Calculated properties

Within r²SCAN, CaSn (I4/mmm) is found to have a colour CIELAB (L*) of 77, a colour CIELAB (a*) of 3, a colour CIELAB (b*) of 5 and a colour CIELAB (C*) of 5.